a Ge vacancy near the interface of SiO2 on Si0.5Ge0.5(001) strained to Si, 4.9 Å into the Si0.5Ge0.5 from interface 2, at a site bonded to 2 Ge + 2 Si by HSE06 (remark: one site in one model; one charge is only metastable; a nearby site is lower; a lower state of another sort isn't counted; the defect moves or rebonds away from this site; this method missed its lab check; includes rebonding) -> vertical charge transition level above the Si0.5Ge0.5 VBM (charge -3 → -2) 1.03 eV, ionic relaxation energy in charge state -2 after a vertical transition from charge state -3 0.25 eV, ΔQ (-2/-3) 14.3 amu^½ Å
amorphous In-Ga-Zn oxide (In:Ga:Zn = 3:2:1), O atom (bonded to 2 In and 1 Ga at 1.81 to 2.22 Å), defect-free, quenched sample 3 by r²SCAN with semicore states (remark: such values missed their lab check; a learned potential made the glass; the sign means little, as η is near 1) -> ¹⁷O quadrupolar coupling constant C_Q 5.04 MHz
CH3NCH(ads) on NiAl(100) with Al termination by optB88-vdW//rev-vdW-DF2 (remark: the same calculation in rev-vdW-DF2 missed its lab check) -> E_f [CH4(g)/NH3(g)/H2(g) reference] 0.48 eV
bare Si(100), with buckled dimers (p(2×2)), C atom (in C5H5; bonded to H and 2 C; C-C 1.36 to 1.47 Å; one of 2 alike) of the adsorbed product of the step MgCp2 → Mg(C5H5)* + C5H5*, coverage 0.85 per nm² by r²SCAN+rVV10 (remark: the product may have lower forms) -> carbon–hydrogen bond length 1.08 Å, height z (z = 0 at the top heavy atom of the adsorbate-free surface) 1.1 Å